## SnSi5C4Ge2 (space group P1), neutral point defect v(Si) (site 2 of 5), 24-atom supercell, referenced to the pure elements
PET-MAD-S 1.6 (machine-learned potential) results
defect formation energy: 0.2 eV

## AsP, neutral point defect v(P) (site 2 of 3) in a sheet, supercell size: 36 atoms, chemical potential limit: P-rich
LDA results
defect formation energy: 1.0 eV

## HfMoN2 (space group P-6m2), (11-20) surface, 8.9 Å slab
LDA results
work function: 3.9 eV

## ZnAl6 (space group R-3m), neutral point defect v(Al) (site 1 of 3), supercell size: 28 atoms, chemical potential limit: Al-rich
r2SCAN results
remark: doubtful: it includes the strain energy of another functional's geometry
defect formation energy: 0.8 eV

## zincblende aluminum phosphide (space group F-43m)
HSE03 results
calculated smallest direct gap: 3.938 eV
expt.: smallest direct gap 3.6 eV (298 K, at zone centre)

## InSbTe3 (space group R3m), sheet, 3 layers
PBEsol+D3(BJ) results
remark: doubtful
work function: 5.2 eV

## magnesium alanate (space group P-3m1)
HSEsol results
calculated band gap: 5.6 eV

## ordered Zr0.5Ti0.5O2 (space group P2/c), neutral point defect v(O) (next to 1 Ti and 2 Zr), 36-atom supercell, referenced to the pure elements
MACE-MPA-0 (machine-learned potential) results
defect formation energy: 5.4 eV

## Ag2CuSn (space group P21/m)
PBE results
density of states within about 0.2 eV of the Fermi level: 0.264 states/eV per atom

## TaNbAsP (space group Imm2), neutral point defect As(Ta), 36 atoms/cell
PBEsol results
density of states within about 0.4 eV of the Fermi level: 0.327 states/eV per atom

## thortveitite-type magnesium pyroarsenate (space group C2/m), (110) surface, 5.1 Å slab
PBE results
ionization energy: 7.7 eV

## In2AlN3 (space group Cmc21)
MACE-MPA-0 (machine-learned potential) results
shear modulus (Hill average): 64.19 GPa
Young's modulus (Hill average): 165.7 GPa
Poisson's ratio (Hill average): 0.290
Vickers hardness (empirical estimate): 9.693 GPa
longitudinal speed of sound in a polycrystal: 6.072 km/s
transverse speed of sound in a polycrystal: 3.300 km/s